Rb2In2(Te4O10)(TeO3)2 [P-1] / vdW-DF2 / formation energy from the elements -1.41 eV per atom
CuHg(SeO3)2 [P2_1/c], structure relaxed at the r²SCAN level / r2SCAN0 / calculated minimum direct band gap 5.14 eV